crystal & space group & case & theory & cell volume per atom [Å³/atom] \\
\hline
ordered W$_{0.5}$Mo$_{0.5}$O$_{3}$ & I4/mmm, tetragonal & biaxially strained by -0.75% in the (100) plane & SevenNet-l3i5 (machine-learned potential) & 14.2 \\
Hf2GeSiO8 & I-4 & +2.4% biaxial strain in the (110) plane & MACE-MPA-0 (machine-learned potential) & 10.6 \\